{"compound": "monoclinic LaOSe2Zr", "space_group": "C2/m", "method": "r²SCAN", "formation energy [eV per atom]": -2.48}
{"compound": "triclinic C11H7ClO3", "space_group": "P-1", "method": "r2SCAN+rVV10", "formation energy [eV per atom]": -0.26}